Computed values

HSE06 with spin–orbit coupling run on Ag3SF (R3) finished: undoped conductivity over relaxation time (900 K) = 0.0013 ×10¹⁸ per Ω m s
r2SCAN run on BaGe4O9 (P321) finished: highest mode slope = 3.9 cm-1/GPa, highest mode Gruneisen parameter = 0.43, least Gruneisen parameter of modes from 50 cm-1 = -1.1, bulk modulus = 99 GPa
r2SCAN+U run on FeTaO4 (iron tantalum oxide) (Pbcn), evaluated at temperature T = 600 K finished: lattice thermal conductivity = 3.4 W/(m K), isotopically pure lattice thermal conductivity = 3.4 W/(m K), lattice thermal conductivity in 100 nm grains = 2.9 W/(m K), lattice thermal diffusivity = 0.98 mm²/s, isochoric heat capacity = 3.46 MJ/(m³ K), heat capacity weighted anharmonic linewidth percent of frequency = 5.6
r2SCAN run on Ca3Fe3N5 (calcium iron nitride) (P-1), Ca 2p level, reference: calcium, in space group 225 finished: binding energy from the valence band top = 345.19 eV, binding energy shift = -1.01 eV, initial state part of the shift = -2.30 eV, screening part of the shift = 1.29 eV